Computed values

Within DFT-PBEsol, PbZn3Se2Te2 in No. 8 is found to have an enthalpy of formation of -0.39 eV per atom.